First-principles data

Ca2Pt2In in C2/c, no. 15, (010) slab, 11.3 Å thick film by HISS => work function 3.40 eV
Ca2Pd6Ga in C2/m, no. 12, (001) slab, 17.6 Å thick film by MS-PBEl => work function 4.67 eV
LaCoZn in P-62m, no. 189, (10-10) slab, 18.2 Å thick film by DFT-HSE06 => work function 2.62 eV
Y2InP in R-3m, no. 166, (11-20) slab, 7.7 Å thick film by HISS => work function 3.01 eV
Ir2NiGe4, slab model of the (001) surface, thickness: approx. 11 Å, indexing: ordered cell, substitution: Ru for outermost Ir by DFT (LDA) => work function 4.72 eV
Ti4InGeN2 in P-6m2, no. 187, (11-20) slab, 6.0 Å thick film by DFT-PBEsol => work function 3.64 eV
ScNiAl4 in P21/m, no. 11, (110) slab, 7.6 Å thick film by DFT-HSE06 => work function 4.08 eV
CeAgSi2 in Cmcm, (001) surface, 8.3 Å film by DFT-PBEsol => work function 3.89 eV